DFT results

Li2SeI6 (R-3), sheet, 2 layers by HSE06+D3 -> ionization energy 6.95 eV